r2SCAN run on Cs2CdV2O6Cl2 (#8) finished: strongest infrared line wavenumber = 691 cm-1, band strength A of the most intense IR absorption = 3048 km/mol, infrared intensity sum = 7824 km/mol, max. polar LO freq. = 1017 cm-1
r2SCAN run on LaNiBi (#216) finished: strongest infrared line wavenumber = 139 cm-1, band strength A of the most intense IR absorption = 139 km/mol, infrared intensity sum = 230 km/mol, max. polar LO freq. = 145 cm-1
r2SCAN run on tetragonal scheelite BiVO4 (#88) finished: strongest infrared line wavenumber = 704 cm-1, band strength A of the most intense IR absorption = 5227 km/mol, infrared intensity sum = 9473 km/mol, max. polar LO freq. = 887 cm-1
r2SCAN+rVV10 and r2SCAN run on Ag2HgSiSe3S (#8) finished: strongest infrared line wavenumber = 509 cm-1, band strength A of the most intense IR absorption = 624 km/mol, infrared intensity sum = 2001 km/mol, max. polar LO freq. = 530 cm-1